{"formula": "Hf2Co2Au (100)", "sg": "P4/mbm, tetragonal", "case": "10.4 Å film", "xc": "HLE17", "density of states within about 0.2 eV of the Fermi energy [states/eV per atom]": 0.944}
{"formula": "YAlC", "sg": "Cmcm, orthorhombic", "xc": "vdW-DF-cx", "density of states within about 0.2 eV of the Fermi energy [states/eV per atom]": 0.137}
{"formula": "Pd2AuSi4 (11-20)", "sg": "R-3m, rhombohedral", "case": "9.7 Å film", "xc": "DFT-PBEsol", "density of states within about 0.2 eV of the Fermi energy [states/eV per atom]": 0.364}
{"formula": "B2 NpTe", "xc": "DFT (r2SCAN)", "density of states within about 0.2 eV of the Fermi energy [states/eV per atom]": 1.636, "mean Fermi velocity ⟨v_F⟩ [10⁵ m/s]": 1.243, "spin polarization near the Fermi level [%]": 93.36, "maximum local spin moment [μB]": 4.406}
{"formula": "Ca3Ga2Ge2", "sg": "Immm", "case": "(010) surface, 8.9 Å film", "xc": "hybrid DFT (HSE06)", "density of states within about 0.2 eV of the Fermi energy [states/eV per atom]": 0.381}
{"formula": "TaMo2", "sg": "P4/mmm", "case": "(110) surface, 6.7 Å film", "xc": "HISS", "density of states within about 0.2 eV of the Fermi energy [states/eV per atom]": 0.870}
{"formula": "BaSrPtGe (11-20)", "sg": "R3m, rhombohedral", "case": "6.6 Å film", "xc": "DFT-PBEsol", "density of states within about 0.2 eV of the Fermi energy [states/eV per atom]": 0.959}
{"formula": "Mg3RhCu2 (10-10)", "sg": "P-3m1, trigonal", "case": "7.6 Å film", "xc": "DFT-PBEsol", "density of states within about 0.2 eV of the Fermi energy [states/eV per atom]": 0.379}
{"formula": "ZrB12 (001)", "sg": "Fm-3m, cubic", "case": "11.0 Å film", "xc": "hybrid DFT (HSE06)", "density of states within about 0.2 eV of the Fermi energy [states/eV per atom]": 0.118}
{"formula": "CrRh2", "case": "(010)-oriented film, about 14 Å thick ({10-10} on the underlying hexagonal axes), with Ni for the outermost Rh", "xc": "DFT-PBEsol", "density of states within about 0.2 eV of the Fermi energy [states/eV per atom]": 1.241, "spin polarization near the Fermi level [%]": -1.18}
{"formula": "ScAu2Zn2Ga (11-20)", "sg": "P-3m1, trigonal", "case": "8.9 Å film", "xc": "DFT-PBEsol", "density of states within about 0.2 eV of the Fermi energy [states/eV per atom]": 0.411}
{"formula": "AuSnSb2 (100)", "sg": "Cmmm, orthorhombic", "case": "11.8 Å film", "xc": "DFT (LDA)", "density of states within about 0.2 eV of the Fermi energy [states/eV per atom]": 0.515}
{"formula": "Co2Cu5 (11-20)", "sg": "R-3m, rhombohedral", "case": "6.2 Å film", "xc": "optPBE-vdW", "density of states within about 0.2 eV of the Fermi energy [states/eV per atom]": 0.630, "spin polarization near the Fermi level [%]": -46.82, "maximum local spin moment [μB]": 1.797}
{"formula": "TaRu", "case": "(010)-oriented film, about 10 Å thick, with Cu for the outermost Ru", "xc": "mBEEF", "density of states within about 0.2 eV of the Fermi energy [states/eV per atom]": 0.784}
{"formula": "Ir2CoGe4", "case": "(110) film, about 10 Å thick (on the ordered crystal's own axes), with Al for the outermost Ge", "xc": "hybrid DFT (HSE06)", "density of states within about 0.2 eV of the Fermi energy [states/eV per atom]": 0.378}
{"formula": "Mg5Zn4", "sg": "I4/mmm", "case": "(100) surface, 13.1 Å film", "xc": "DFT (r2SCAN)", "density of states within about 0.2 eV of the Fermi energy [states/eV per atom]": 0.384}